Computed values

r²SCAN run on CuAsO4 (C2/c) finished: splitting of the top two valence bands = 0.00 eV